DFT (r2SCAN) gives a nearest-neighbor Al_Ge–P_Ge pair in alpha-quartz GeO2 (charge 0) (remark: such values missed their lab check) an initial-state Ge 2p binding-energy shift from the perfect crystal (one atom 4.1 Å from the defect's centre) of -0.45 eV and an initial-state Ge 2p binding-energy shift from the perfect crystal (one atom 4.5 Å from the defect's centre) of 0.51 eV.